formula, symmetry, system, functional, remark, result
Ti3WCu2 intermetallic, "P4/mmm, no. 123", -, r²SCAN+SOC, -, electronic DOS in a window of about ±0.4 eV centered on the Fermi energy 1.080 states/eV per atom
platinum nickel phosphide (Pt6Ni5P), "Immm, no. 71", -, MACE-MPA-0 (machine-learned potential), -, min. optical phonon freq. at Γ (imag. as negative) 56.14 cm⁻¹
Cd3S2Se4Zn3, "Pm, no. 6", "neutral point defect V_Zn (site 2 of 3), 24-atom supercell", DFT-HSE06, "doubtful: the run may have ended in a false, metastable or unconverged electronic or spin state", theoretical largest energy gap near the Fermi level 1.805 eV; theoretical E_LUMO − E_HOMO 0.000 eV
MnPdNiGa intermetallic, "I-4m2, no. 119", -, DFT-HSE06, -, electronic DOS in a window of about ±0.2 eV centered on the Fermi energy 0.269 states/eV per atom; spin polarisation in the vicinity of the Fermi level 4.51 %; maximum atom-resolved spin moment 4.187 Bohr magnetons